First-principles data

* one V atom on free-standing graphene with a 555-777 divacancy, at the energy maximum along the penetration reaction coordinate: r²SCAN+rVV10 distance from the sheet's mid-plane 0.00 Å, Bader charge of V 1.36 e, Hirshfeld moment of V 1.06 μB, net spin moment 1 μB, shortest V-C distance 1.85 Å, deformation energy of the sheet 5.40 eV
* one W atom on free-standing single-layer 1H-MoS2 with 2 S vacancies at nearest separation across the two faces, at +4% (tensile) biaxial strain, as adsorbed: r²SCAN+rVV10 (remark: this method missed its lab check) distance from the sheet's mid-plane 1.30 Å
* one Xe atom on unsupported pristine single-layer graphene, at the bottom of the physisorption potential well: r²SCAN+rVV10 distance from the sheet's mid-plane 3.62 Å, Bader charge of Xe 0.01 e, shortest distance from the guest Xe to the sheet's C 3.86 Å, largest displacement of an atom of the sheet 0.03 Å, net spin moment 0.00 μB
* one aluminum atom on an unsupported 1T-PtS2 monolayer with two sulfur vacancies, one on each side, at the closest possible distance, at the energy maximum along the penetration reaction coordinate: r²SCAN+rVV10 distance from the sheet's mid-plane 1.05 Å, Bader charge of Al 1.96 e, Hirshfeld moment of Al 0.01 μB, net spin moment 1 μB, shortest Al-Pt distance 2.29 Å, deformation energy of the sheet 1.56 eV
* one Ir adatom on unsupported graphene with one missing C atom, under 6% biaxial tension, at the energy maximum along the penetration reaction coordinate: r²SCAN+rVV10 distance from the sheet's mid-plane 0.00 Å, Bader charge of Ir 0.45 e, shortest Ir-C distance 1.84 Å, deformation energy of the sheet 0.36 eV
* one Cr atom on free-standing graphene with a single C vacancy whose 3 rim atoms are replaced by N, where it lands: r²SCAN+rVV10 (remark: this method missed its lab check) distance from the sheet's mid-plane 1.30 Å
* one Cd atom on free-standing pristine monolayer 1H-MoSe2, at the transition state for passing through: r²SCAN+rVV10 distance from the sheet's mid-plane 0.78 Å, Bader charge of Cd 0.51 e, Hirshfeld moment of Cd 0.03 μB, net spin moment 0 μB, shortest Cd-Se distance 2.40 Å, shortest Cd-Mo distance 2.62 Å
* lone Y atom on a substrate-free pristine 1H-TaS2 single layer, as adsorbed: rev-vdW-DF2 (remark: the same calculation in r2SCAN+rVV10 missed its lab check) distance from the sheet's mid-plane 2.89 Å
* Cu single atom on free-standing 1H-phase MoS2 monolayer with one Re dopant occupying one Mo site, at the energy maximum along the penetration reaction coordinate: r²SCAN+rVV10 distance from the sheet's mid-plane 0.00 Å, Bader charge of Cu 0.32 e, Hirshfeld moment of Cu 0.00 μB, net spin moment 0 μB, shortest Cu-Re distance 2.23 Å, shortest Cu-Mo distance 2.25 Å
* free-standing monolayer 1H-MoS2 with a 21.8°, S-S-bonded 5-7 tilt boundary and one adsorbed V atom, at the site with the largest binding energy: r²SCAN+rVV10 distance from the sheet's mid-plane 0.00 Å, Bader charge of V 1.30 e, Hirshfeld moment of V 0.00 μB, net spin moment 1 μB, shortest V-S distance 2.28 Å, shortest V-Mo distance 2.49 Å
* single Re atom on a pristine graphene monolayer without a substrate, at the energy maximum along the penetration reaction coordinate: r²SCAN+rVV10 distance from the sheet's mid-plane 0.42 Å, Bader charge of Re 1.34 e, Hirshfeld moment of Re 0.29 μB, net spin moment 1 μB, shortest Re-C distance 1.93 Å, deformation energy of the sheet 13.41 eV
* one Fe atom on free-standing graphene with a divacancy whose 4 rim atoms are alternately substituted by N and O, as adsorbed: r²SCAN+rVV10 (remark: this method missed its lab check) distance from the sheet's mid-plane 0.00 Å